DFT results

At the TASK level, an As dangling bond (backed by two Ga and one In) with Se in place of the As near the interface of Al2O3 on In0.5Ga0.5As(110) (In0.5Ga0.5As side, 0.6 Å from interface 1, i.e. the upper (110) face of In0.5Ga0.5As meeting Al2O3) (remark: one site in one model; shallow levels aren't counted) shows a sole stable charge state within the In0.5Ga0.5As band gap of 0.00 e.